Task: estimate the r2SCAN+rVV10 result for cubic Pt (111) deposited on rhombohedral LaAlO3 (0001).
Answer: smallest cross-interface atomic separation 2.09 Å and interface dipole (ID) 1.57 eV

Task: estimate the r2SCAN+rVV10 result for cubic Al (111) deposited on monoclinic Te2O5 (001).
Answer: smallest cross-interface atomic separation 1.80 Å and interface dipole (ID) -1.89 eV